PBEsol with a finer k-mesh on r2SCAN+rVV10 geometries gives a shorted capacitor of polar (Pca21) Hf0.5Zr0.5O2 (111) between Ru(0001) electrodes (6 cation planes thick, ordered alloy, hcp Ru strained to fit the film, abrupt single-domain model, polarization counted from cubic fluorite, with Nb in place of all the outermost cations and 1/2 O added for each outermost cation at its top interface) (remark: not checked against measurements) an energy difference between the polarities (polarized up minus down) of -0.47 J/m².

r2SCAN+rVV10 predicts that wurtzite AlN doped with 25% In on the cation sites, with the dopants aligned in continuous columns along the c axis (stress-free, Al36In12N48 cell, lowest unconstrained path found for polarization reversal in 48 formula units) (remark: not checked against measurements) has a switching barrier of 96.9 meV per formula unit.

rev-vdW-DF2//r2SCAN+rVV10 predicts that the reaction Ge2H6(g) + H* → GeH3* + GeH4(g) (exchange with a surface group; the molecule's Ge atom gives one of its own H atoms to the leaving group, and takes the surface's) at a surface Ge atom next to Si on hydrogen-passivated silicon (001) surface with 2×1 periodicity (2.36 nm² cell) (remark: not checked against measurements) has an adsorption energy before reaction (negative if bound) of -0.34 eV, a reaction energy (from the separated reactants to the separated products) of -0.30 eV, a reaction energy (from the separated reactants to the adsorbed products, before desorption) of -0.51 eV and a desorption energy of the gaseous product of 0.21 eV.

r2SCAN meta-GGA gives an O atom (bonded to 2 In and 1 Ga; 1.77 Å from the defect) at interstitial H (charge +1; as a hydroxyl; nearest metals Ga at 2.4 Å, In at 2.6 Å, In at 2.6 Å, In at 2.9 Å and Ga at 3.2 Å) in amorphous In-Ga-Zn-O (In:Ga:Zn = 4:1:1) (remark: such values missed their lab check; a learned potential made the glass) a quadrupole coupling C_Q of ¹⁷O of 3.53 MHz and a field-gradient asymmetry η of 0.75.

HSE06 hybrid DFT predicts that O-substituted N site in an a-HfO2 stack with TaN(001) electrodes on both sides and 4.8 more O per square nanometre (0.9 Å from the electrode's outer plane at interface 1, at a site bonded to 1 Hf + 5 Ta, 8.0×10¹³ per cm²) (remark: one site in one model; only its sign was checked against measurements) has a shift of the electron barrier (positive if the effective work function rises) of -0.02 eV.

r2SCAN ΔSCF on r2SCAN+rVV10 geometries gives an F atom (bonded to Si of the surface) of reacted CH2F2 (split into CH2F (on Si) and F (on Si)) on pristine NiSi(010) in the Pnma setting with b as the smallest lattice parameter (coverage 0.89 per nm²) (remark: its lab check passed, but had no case like this; the thin slab distorts; the surface is metastable, as it has a lower form; other products may be lower) a core-level F 1s binding energy (from the Fermi level, calibrated to one measured line) of 685.11 eV.

r2SCAN+rVV10 gives a single Co adatom on Co(0001) with the in-plane lattice compressed by 1.5% in both directions (remark: not checked against measurements) a hopping diffusion barrier in the easiest direction of 0.062 eV.

LAK on r2SCAN geometries gives an O atom (bonded to 4 Zn; to 1 Ga and 2 Zn without the defect; 3.77 Å from the defect) at an O vacancy holding one H (charge -1; as H on metal; the missing O was bonded to 2 Ga and 2 Zn; nearest metals Ga at 1.8 Å, Zn at 2.6 Å, Zn at 2.8 Å, Zn at 3.3 Å and Zn at 3.4 Å) in amorphous Ga-Zn oxide (Ga:Zn = 1:2) (remark: such values missed their lab check; a learned potential made the glass; metals trap two of the electrons, and in HSE06 such forms are almost never as stable as charge +1; includes a lasting rearrangement of the glass) a quadrupole coupling C_Q of ¹⁷O of 2.37 MHz.

ωB97M-V/SMD//B3LYP-D4 gives the aqueous reaction Si(NHSiH3)F2-NHSiH3 + OH⁻ (Si–N scission, SiN_x cluster model) (3 further explicit waters, etchant at 1 mol/L, an alternative to the lowest path found, associative path) (remark: this method missed its lab check; ωB97M-V's Si-N barriers are far below those from measured etch rates) a Gibbs energy barrier at 25 °C (largest rise from the reactants or any minimum reached first) of 55.0 kJ/mol.

LAK on r2SCAN geometries gives an O atom (bonded to 2 In, 1 Ga and 1 Zn at 1.86 to 2.20 Å) in amorphous In-Ga-Zn-O (In:Ga:Zn = 2:1:2) (defect-free, quenched sample 2) (remark: such values missed their lab check; a learned potential made the glass) a quadrupole coupling C_Q of ¹⁷O of -2.23 MHz.

r2SCAN+rVV10 gives the reaction P-O + NH3 → P-NH2 + H-O of one molecule with one P-O bond in borophosphosilicate glass with three B and two P to 14 Si (modelled as Si28B6P4O75) (at one 1.56 Å bond picked as typical, with the attacked P bonded to 4 O, and the leaving O to 1 P and 1 Si at an angle of 151° to the bond, with the molecule beside it, before it reacts) (remark: the glass is a bond-switching model) a distance from the attacked P to the leaving O of 1.56 Å, a distance from the attacked P to the molecule's N of 3.80 Å, a distance from the molecule's N to the transferred H of 1.02 Å and a distance from the leaving O to the transferred H of 2.84 Å.

ωB97M-V//ωB97X-D3(BJ) gives the gas-phase dissociation P(OH)3⁻ (in loosely held pieces) → P(OH)2⁻ (as loosely held pieces) + OH (remark: not checked against measurements; a ground state's spin is unsure) a dissociation energy at 0 K of 4.04 eV.

ωB97M-V//ωB97X-D3(BJ) gives the gas-phase dissociation PCl2(NEtMe)⁻ → PCl2⁻ + NEtMe (remark: not checked against measurements) a dissociation energy at 0 K of 2.25 eV.

LAK on r2SCAN geometries predicts that an In atom (bonded to 5 O at 2.09 to 2.19 Å) in a-In-Zn-O (cation ratio In:Zn = 2:1) (defect-free, quenched sample 1) (remark: such values missed their lab check, which had only other elements; a learned potential made the glass; the sign means little, as η is near 1) has a quadrupole coupling C_Q of ¹¹⁵In of -241 MHz.

one-shot HSE06 on r2SCAN+rVV10 orbitals and geometries gives an unsupported 12-cation-layer ZrO2 (010) slab cleaved from the monoclinic P21/c phase (bare) (remark: not checked against measurements) a surface energy (mean of both faces) of 1.32 J/m2 and an energy relative to the bulk monoclinic (P21/c) phase of 184.0 meV per cation.

r2SCAN+rVV10 predicts that a 5-layer stack of WSe2 in AbA BcB CaC BcB AbA stacking (sites lettered from the bottom, anions in capitals) (remark: not checked against measurements) has an interlayer binding energy (per interface) of 21.88 meV/Å².

r2SCAN+rVV10 predicts that a full inhibitor layer of pinacolborane (bound by HBpin + H* → BC6H12O2* + H2) on a-HfO2 (6.7 OH/nm²) (1.19 nm² cell, 3.3 molecules per nm²) (remark: this method missed its lab check on layers' densities and losses; one patch of a glass that a learned potential made; sensitive to the site; the full layer is bonded otherwise than a lone molecule) has a mean reaction energy per molecule of -1.50 eV and a reaction energy of putting back the most weakly held molecule of -1.04 eV.

RPBE//r2SCAN+rVV10 predicts that the etch step (*Si)2(*SiBr)SiBr + HF(g) → (*Si)2(*SiBr)SiF + HBr(g) (HF replacing Br) on (2×1)-reconstructed Si(100) surface with each dimer atom capped by a single Br (1.18 nm² cell) (remark: r2SCAN+rVV10 missed its lab check on barriers) has an activation barrier (from the adsorbed state) of 0.96 eV, a transition-state energy (relative to the separated reactants) of 1.29 eV, a reverse barrier (from the adsorbed products) of 1.70 eV and an overall barrier (largest rise from any state to a later one, desorption included) of 1.29 eV.

LAK on r2SCAN geometries gives an In atom (bonded to 5 O at 2.11 to 2.21 Å) (the higher in coupling of 2 such) in amorphous In-Ga-Zn-O (In:Ga:Zn = 2:3:1) (defect-free, quenched sample 2) (remark: such values missed their lab check, which had only other elements; a learned potential made the glass) a quadrupole coupling C_Q of ¹¹⁵In of -104 MHz.

LAK on r2SCAN geometries predicts that an O atom (bonded to 1 In and 2 Ga; 2.88 Å from the defect) at an O vacancy holding one H (charge +1; as H on metal; the missing O was bonded to 2 In and 2 Ga; nearest metals Ga at 1.8 Å, Ga at 2.2 Å, In at 2.3 Å, In at 2.7 Å and Ga at 3.5 Å) in a-In-Ga-O (cation ratio In:Ga = 1:2) (remark: such values missed their lab check; a learned potential made the glass; includes a lasting rearrangement of the glass) has a quadrupole coupling C_Q of ¹⁷O of 5.01 MHz.

r2SCAN + Kubo-Greenwood on PBEsol geometries gives random substitution of aluminum by titanium in TiAl3 [I4/mmm, tetragonal] (D022 structure, 12.0 per 100 lattice sites, or 16% of the Al sites, atoms at rest, averaged over directions) (remark: not checked against measurements) a residual resistivity of 177 μΩ cm and a residual resistivity per defect concentration of 15 μΩ cm per % of sites.

r2SCAN+rVV10 predicts that Al(100) has a work function of 4.42 eV.

r2SCAN meta-GGA predicts that Au_i diffusion in C [Fd-3m, cubic] (path: the lowest for long-range travel, charge -1) (remark: this method missed its lab check) has a lowest principal value of the saddle's elastic dipole less the ground state's orientation average (positive if it expands the crystal) of -37.0 eV, a middle principal value of the saddle's elastic dipole less the ground state's orientation average (positive if it expands the crystal) of -16.3 eV and a highest principal value of the saddle's elastic dipole less the ground state's orientation average (positive if it expands the crystal) of 64.1 eV.

r2SCAN+rVV10 predicts that the reaction Si-O + H2O → Si-OH + H-O of one molecule with one Si-O bond in densified amorphous SiO2 network (at one 1.65 Å bond picked for a low transition state, with the attacked Si bonded to 4 O, and the leaving O to 2 Si at an angle of 123° to the bond) (remark: barely checked against measurements; the glass is a bond-switching model; probably about 0.2 eV too low, to judge by coupled cluster on molecules) has a transition-state energy (relative to the free gas and the empty glass) of 0.01 eV and an activation barrier (from the molecule's lowest state beside the bond) of 0.51 eV.

HSE06 on r2SCAN geometries gives an O atom (bonded to 1 In and 2 Ga; 3.45 Å from the defect) at interstitial H (charge -1; as a hydroxyl; nearest metals Zn at 2.4 Å, Zn at 2.5 Å, Zn at 2.6 Å, In at 3.3 Å and Ga at 3.4 Å) in reduced-density amorphous InGaZnO4 (ρ = 5.53 g cm⁻³) (remark: such values missed their lab check; a learned potential made the glass; it may ionize in a larger cell; metals trap two of the electrons, and in HSE06 such forms are almost never as stable as charge +1; includes a lasting rearrangement of the glass; the sign means little, as η is near 1) a quadrupole coupling C_Q of ¹⁷O of 4.64 MHz.

GGA-PBEsol predicts that the (10-11) twin interface in MoP (WC type) (remark: not checked against measurements) has a work of separation of 3.64 J/m².

LAK + Landauer transport predicts that W substituting for Al at the Σ3 (112)[1-10] symmetric tilt grain boundary in CsCl-type NiAl (4.98 solute atoms per nm²) (remark: the same calculation in r2SCAN missed its lab check on pure metals' clean boundaries; the solute changed the boundary's structure; may not be converged) has a specific resistance added to the clean boundary's of 1.08 fΩ m², a specific resistance of 1.39 fΩ m², a mean electron reflection probability of 59.2 % and a Landauer conductance per area of 0.4260 ×10¹⁵ S/m².

ωB97X-D3(BJ) gives gaseous C6H5I⁻ (doublet, anion of: iodobenzene) a Hirshfeld charge on the I atom of -0.62 e, a Hirshfeld charge on the C atom that bears no H of -0.12 e, a least positive Hirshfeld charge on one CH group of -0.06 e, a most positive Hirshfeld charge on one CH group of -0.05 e, a Hirshfeld spin population on the I atom of 0.33 and a Hirshfeld spin population on the C atom that bears no H of 0.55.

GGA-PBEsol gives CrTa2B2 [P4/mbm, tetragonal] (r2SCAN structure) a ballistic conductance per area (across the (001) plane) of 0.341 ×10¹⁵ S/m², a ballistic conductance per area (across the (100) plane) of 0.227 ×10¹⁵ S/m², a ballistic conductance per area (across the (110) plane) of 0.240 ×10¹⁵ S/m², a ballistic conductance per area (across the (101) plane) of 0.328 ×10¹⁵ S/m² and a ballistic conductance per area (across the (111) plane) of 0.319 ×10¹⁵ S/m².

LC-ωPBE-D3(BJ)/SMD//B3LYP-D4 gives Ge–Ge oxidation in GeH(GeH3)(OH)–GeH3 (Ge cluster model) by CH3CO3H(aq) (3 further explicit waters, etchant at 1 mol/L, multistep oxidation) (remark: this method missed its lab check; ωB97M-V's barriers for Ge and SiGe are far above those from measured etch rates) a Gibbs energy barrier at 25 °C (largest rise from the reactants or any minimum reached first) of 131.4 kJ/mol and a log10 of the Eyring rate per bond in s⁻¹ (25 °C, 1 mol/L of etchant) of -10.2.

r2SCAN meta-GGA gives the Σ7 (321)[-111] symmetric tilt grain boundary in bcc Mo a radius of the largest interstitial hole, to the nearest nucleus of 2.08 Å.

r2SCAN+rVV10 predicts that the Si_i defect in α-SnO has a Bader charge of the Si atom (defect charge +1) of 2.56 e.